First-principles data

With r2SCAN, we obtain for AuCuSi in No. 69 a real part of the dielectric function at 633 nm of -0.82 and an imaginary part of the dielectric function at 633 nm of 29.
Calculations on CuSb2Xe2F16 in No. 14 with r²SCAN+rVV10 yield a VB effective density of states at 300 K of 9.6e+20 cm⁻³, an energy separation to the next valence band of the same spin of 0.00 eV and a ΔE to VB top of opposite spin of 0.78 eV.
With r2SCAN, we obtain for Sr3Al2HfO8 in P-3m1 a hull distance of 68 meV atom⁻¹, an E_coh per atom of 6.31 eV atom⁻¹, a density of 5.35 g/cm^3 and a formation energy per atom including spin-orbit coupling of -3.332 eV atom⁻¹.
Calculations on Cs2AgScI6 in Fm-3m with r²SCAN+rVV10 yield an occupied I 5p band center relative to the valence band maximum of -1.48 eV.